Formula	Space group	Theory	Result
MgZn4Ga2	P-1	r²SCAN	plasma frequency 6.92 eV; rms Fermi velocity 11.2 ×10⁵ m/s; resistivity times mean free path 12.1 ×10⁻¹⁶ Ω m²; lowest plasma frequency 5.50 eV; highest plasma frequency 8.24 eV; resistivity times mean free path along best axis 9.22 ×10⁻¹⁶ Ω m²
tetragonal Ta₃Zn	#123	r²SCAN	states at Fermi level with spin-orbit coupling 0.80 per eV per atom; cohesive energy with spin-orbit coupling 6.01 eV/atom
monoclinic Sr₃(BO₃)₂	#12	r²SCAN	bulk modulus 89 GPa
monoclinic SrLaCuRuO₆	#7	r2SCAN+U	volume 12 Å³/atom
orthorhombic LaMn₂CmO₆	#26	r2SCAN+U	net moment 1 μB per formula unit; magnetisation 0.096 T
tetragonal Sr₂ZrTiO₆	#87	r²SCAN	distance to the next valence band 0.00 eV
tetragonal La₅Zn₂Sn	#140	r²SCAN	density 6.32 g/cm³
hexagonal Ni₁₂Cu₂Si₇	#174	r²SCAN	unscreened plasma energy of free electrons 4.26 eV; least unscreened plasma energy over polarisations 3.97 eV; lowest plasmon 19.30 eV; plasmonic quality −ε1/ε2 at 633 nm 0.14; sunlight absorbed by an opaque piece 43 %; daylight through a 10 nm film 29 %
Ba2PtAu	P21/m	r²SCAN	absorption of a small sphere in water (400 to 700 nm) 15 μm²/μm³; absorption of a small sphere in water (700 to 1350 nm) 11 μm²/μm³
cubic ZrPtAuZn	#216	r²SCAN	interband ε2 (0.5 eV) 98; interband ε2 (0.75 eV) 55; interband ε2 (1 eV) 26; interband ε2 (1.25 eV) 15; interband ε2 (1.5 eV) 10; interband ε2 (2 eV) 8.0
monoclinic BiZnCoO₅	#14	r2SCAN+U	mean Bader basin volume (Bi) 13.8 Å³; mean Bader basin volume (Zn) 10.7 Å³; mean Bader basin volume (Co) 9.2 Å³; mean Bader basin volume (O) 15.0 Å³
triclinic C₁₃H₉FN₄O₄	#2	r2SCAN+rVV10 shifted to the HSE06 gap	refractive index at 589 nm (at 38° from b) 1.52; refractive index at 589 nm (at 39° from c) 2.33; refractive index at 589 nm (at 27° from a) 3.08
monoclinic Zr₂Ti₃Nb₂	#12	r²SCAN	states at the Fermi level 1.19 per eV per atom
orthorhombic CaAgP	#62	r²SCAN	hole mass (along b) 0.11 m_e; hole mass (along c) 0.33 m_e; hole mass (along a) 0.98 m_e
HoPtAs	P63/mmc	r²SCAN	shear modulus 49.4 GPa; Young's modulus 131 GPa; Poisson ratio 0.33; density 12.2 g/cm³; hydrostatic bulk modulus 118 GPa; universal anisotropy index 0.39
monoclinic La₄GeTe₂Se	#10	r2SCAN+rVV10	shear modulus 34.5 GPa; Young's modulus 87.4 GPa; Poisson ratio 0.27; density 6.31 g/cm³; hydrostatic bulk modulus 62.8 GPa; universal anisotropy index 2.0